Compound	Space group	Case	Theory	Remark	Result	experimental value
Ba2NbO6Ru	P4/mmm	+2.4% equibiaxial strain in (110), other strain components zero	DFT (PBE)	doubtful	spin polarisation in the vicinity of the Fermi level -35.68 %; largest local magnetic moment (spin contribution) 1.060 Bohr magnetons	-
TiTaCSi	R3m	-	r2SCAN meta-GGA	-	a 3.070 angstrom; length of lattice vector c 19.89 angstrom; mass per unit volume 8.250 g/cc; average nearest-neighbor distance 2.286 angstrom	-
Br6GeK2	P4/mnc	constrained to the K2SnBr6 lattice	DFT (PBE)	-	CBM effective mass 0.57 m_e	-
SiGe	R-3m	-	DFT-LDA	-	average volume per atom 21 Å³ per atom	-
scheelite thorium germanate	-	+0.75% equibiaxial strain in (001)	r2SCAN meta-GGA	-	a 5.191 angstrom; length of lattice vector c 11.46 angstrom; mass per unit volume 7.931 g/cc; average nearest-neighbor distance 1.879 angstrom; smallest first-neighbour distance of germanium 1.774 angstrom; maximum first-shell Ge–neighbour separation r_max 1.774 angstrom	unstrained ThGeO4 (scheelite (α), I41/a): density = 7.98 g/cm³ (directly measured density); unstrained ThGeO4 (scheelite, I41/a): a = 5.14, c = 11.54 Å
ordered Nb0.25Ta0.75	P2/m	-	DFT (PBEsol)	-	electronic density of states near the Fermi level (within about 0.2 eV) 1.320 states/eV per atom; ⟨vF⟩ 4.465 10⁵ m/s; Drude plasma energy ħω_p averaged over directions 7.931 eV; ⟨ρλ⟩ (orientational average) 4.758 10⁻¹⁶ Ω m²	-
As8Mg4SiSn3	P3m1	-	DFT (PBE)	without LO-TO splitting	highest phonon wavenumber at q = 0 (without LO–TO splitting) 403 cm-1	-
cadmium bromide (CdBr2)	-	two-dimensional crystal	HSE06 hybrid DFT	-	E_vac − E_VBM 7.9 eV	-